formula  case  method  intrinsic atomic orbital charge summed over the explicit outer waters [e]
[TeO2(C2H4NO2)(OH)3]²⁻(aq)  octahedral, singlet, ligand bound by 1 amine N; ligand, in any protonation state: glycinate  ωB97M-V/SMD//B3LYP-D4 with 12 explicit outer waters  -0.63